Task: estimate the PBEsol with spin–orbit coupling result for cubic Hf1 Ir1 Rh1 Zn1 (space group F-43m, No. 216).
Answer: phonon cutoff energy 26 meV

Task: estimate the r2SCAN meta-GGA result for monoclinic O1 Zn2 Zr4 (space group C2/m, No. 12).
Answer: phonon cutoff energy 55 meV

Task: estimate the PBEsol with spin–orbit coupling result for tetragonal Pb1 Yb1 (space group P4/mmm, No. 123).
Answer: phonon cutoff energy 14 meV

Q: What does r2SCAN meta-GGA give for orthorhombic Pd2 Si1 (space group Pnma, No. 62)?
A: The phonon cutoff energy is 52 meV.

Task: estimate the PBEsol with spin–orbit coupling result for hexagonal Ba1 Pt5 (space group P6/mmm, No. 191).
Answer: phonon cutoff energy 27 meV

Task: estimate the r2SCAN meta-GGA result for hexagonal Al1 C2 Hf4 S1 (space group P-6m2, No. 187).
Answer: phonon cutoff energy 78 meV

Task: estimate the r2SCAN meta-GGA result for NdCoSi2 (space group Cmcm).
Answer: phonon cutoff energy 49 meV

Q: What does r2SCAN meta-GGA give for tetragonal ordered Ta2W0.5Mo0.5 (space group P4/mmm, No. 123)?
A: The phonon cutoff energy is 30 meV.

Q: What does r2SCAN meta-GGA give for cubic Ge7 Nb6 Ni16 (space group Fm-3m, No. 225)?
A: The phonon cutoff energy is 43 meV.

Q: What does PBEsol on HSE06 bands give for holes in thortveitite (Sc2Si2O7) (space group C2/m) (remark: At their thermal speed the carriers would travel less than 0.5 nm between collisions, so transport in bands, which the calculation assumes, doesn't hold)?
A: The phonon cutoff energy is 152 meV.

Q: What does r2SCAN meta-GGA give for MgGa (space group I41/a)?
A: The phonon cutoff energy is 33 meV.

Task: estimate the r2SCAN meta-GGA result for rock-salt YSe.
Answer: phonon cutoff energy 26 meV